DFT results

At the DFT (r2SCAN) level, orthorhombic Cu1 O1 Y3 [Cmcm] shows an elongation of the equilibrium shape of 1.03, a flatness of the equilibrium shape of 1.012, a share of the equilibrium shape on its main form of face of 21 %, a mean surface energy of the equilibrium shape of 1.15 J/m², a formation energy of a 5 nm particle of -1.166 eV per atom and a sphericity of the equilibrium shape of 0.97.
According to r²SCAN+rVV10, tetragonal cadmium diphosphide has an elongation of the equilibrium shape of 1, a flatness of the equilibrium shape of 1.17, a share of the equilibrium shape on its main form of face of 30 %, a mean surface energy of the equilibrium shape of 0.76 J/m², a formation energy of a 5 nm particle of -0.036 eV per atom and a sphericity of the equilibrium shape of 0.94.
According to r²SCAN+rVV10, spinel MgRh2O4 has an elongation of the equilibrium shape of 1, a flatness of the equilibrium shape of 1, a share of the equilibrium shape on its main form of face of 45 %, a mean surface energy of the equilibrium shape of 2.042 J/m² and a formation energy of a 5 nm particle of -1.346 eV per atom.
At the r²SCAN+rVV10 level, tetragonal Ge1 Pd5 Sb1 [P4/mmm] shows an elongation of the equilibrium shape of 1, a flatness of the equilibrium shape of 1.017, a share of the equilibrium shape on its main form of face of 34 %, a mean surface energy of the equilibrium shape of 1.55 J/m², a formation energy of a 5 nm particle of -0.270 eV per atom and a sphericity of the equilibrium shape of 0.97.
At the DFT (r2SCAN) level, tungsten aluminium boride MAB phase shows an elongation of the equilibrium shape of 1.03, a flatness of the equilibrium shape of 1.08, a share of the equilibrium shape on its main form of face of 47 %, a mean surface energy of the equilibrium shape of 2.228 J/m², a formation energy of a 5 nm particle of -0.118 eV per atom and a sphericity of the equilibrium shape of 0.93.
According to DFT (r2SCAN), orthorhombic Ca2 Mn1 Nd2 Ni1 O8 [Cmme] has an elongation of the equilibrium shape of 1.03, a flatness of the equilibrium shape of 1.001, a share of the equilibrium shape on its main form of face of 25 %, a mean surface energy of the equilibrium shape of 1.28 J/m², a formation energy of a 5 nm particle of -2.732 eV per atom and a sphericity of the equilibrium shape of 0.93.
According to DFT (r2SCAN), hexagonal Ba3 Co1 Ir2 O9 [P63/mmc] has an elongation of the equilibrium shape of 1.08, a flatness of the equilibrium shape of 1, a share of the equilibrium shape on its main form of face of 40 %, a mean surface energy of the equilibrium shape of 0.84 J/m², a formation energy of a 5 nm particle of -1.818 eV per atom and a sphericity of the equilibrium shape of 0.93.
According to r²SCAN+rVV10, tetragonal Ca1 Rh2 Y1 [P4/mmm] has an elongation of the equilibrium shape of 1, a flatness of the equilibrium shape of 1.017, a mean surface energy of the equilibrium shape of 1.54 J/m², a formation energy of a 5 nm particle of -0.374 eV per atom and a sphericity of the equilibrium shape of 0.97.
At the r²SCAN+rVV10 level, orthorhombic TNSe shows an elongation of the equilibrium shape of 1.34, a flatness of the equilibrium shape of 3.38, a share of the equilibrium shape on its main form of face of 58 %, a mean surface energy of the equilibrium shape of 0.36 J/m², a formation energy of a 5 nm particle of -0.746 eV per atom and a sphericity of the equilibrium shape of 0.69.
According to DFT (r2SCAN), monoclinic Nb5 O15 Sr4 [C2/m] has an elongation of the equilibrium shape of 1.03, a flatness of the equilibrium shape of 1.054, a share of the equilibrium shape on its main form of face of 35 %, a mean surface energy of the equilibrium shape of 1.28 J/m², a formation energy of a 5 nm particle of -2.986 eV per atom and a sphericity of the equilibrium shape of 0.92.
According to DFT (r2SCAN), hexagonal ordered Hf0.25Ti0.75 [P63/mmc] has an elongation of the equilibrium shape of 1.05, a flatness of the equilibrium shape of 1, a share of the equilibrium shape on its main form of face of 30.1 %, a mean surface energy of the equilibrium shape of 2.12 J/m², a formation energy of a 5 nm particle of 0.332 eV per atom and a sphericity of the equilibrium shape of 0.98.
At the DFT (r2SCAN) level, Nb3AlC2 [P63/mmc] shows an elongation of the equilibrium shape of 1.19, a flatness of the equilibrium shape of 1, a share of the equilibrium shape on its main form of face of 42 %, a mean surface energy of the equilibrium shape of 2.33 J/m², a formation energy of a 5 nm particle of -0.388 eV per atom and a sphericity of the equilibrium shape of 0.93.